Computed values

Task: estimate the transition-state theory on optB88-vdW//r²SCAN+rVV10 (no better than guessing on published processes) result for the initial uptake of bis(cyclopentadienyl)ruthenium after the inhibitor 3-hexyne (100 Pa; a full layer wherever it stays) on bare Cu(111) surface versus a methylated amorphous SiO2 surface used to model SiOCH, with 2.8 Si-CH3 and 1.4 OH per nm² (at 10 Pa precursor) (remark: r2SCAN+rVV10 missed its lab check on sticking probabilities; first steps on ideal surfaces, not a film's selectivity; one patch of a glass that a learned potential made; the slab may have a lower form; this approach missed its lab check on selectivity; uptake on Cu(111) is rough; uptake on SiOCH may be too low).
Answer: log10 of the uptake selectivity for Cu(111) over SiOCH (ratio of rates) at 150 °C 11.2, log10 of the uptake selectivity for Cu(111) over SiOCH (ratio of rates) at 250 °C 8.3 and log10 of the uptake selectivity for Cu(111) over SiOCH (ratio of rates) at 350 °C 6.5